Calculated properties

compound; symmetry; system; theory; remark; result
cubic nickel monoaluminide; Pm-3m, no. 221; tensile loading in the [100] direction, uniaxial stress state; r2SCAN; past the first instability in r2SCAN; "ε_trans along [010] at ε_axial = +55% -11.4 %; ε_trans along [010] at ε_axial = +57.5% -11.5 %; ε_trans along [010] at ε_axial = +60% -11.5 %; ε_trans along [010] at ε_axial = +62.5% -11.6 %; ε_trans along [010] at ε_axial = +65% -11.7 %; ε_trans along [010] at ε_axial = +67.5% -11.8 %"
aluminum nitride; P63mc, no. 186; ordered alloy with Mg substituting for 1 of 8 Al atoms, WZ structure, P3m1 Al7MgN8 cell, charge state q = 0, tension ∥ [0001], other σij = 0; r2SCAN; -; "ε_trans along [2-1-10] at ε_axial = +14.2% -1.7 %; ε_trans along [2-1-10] at ε_axial = +14.7% -1.7 %; ε_trans along [2-1-10] at ε_axial = +15% -1.7 %; ε_trans along [2-1-10] at ε_axial = +15.3% -1.7 %"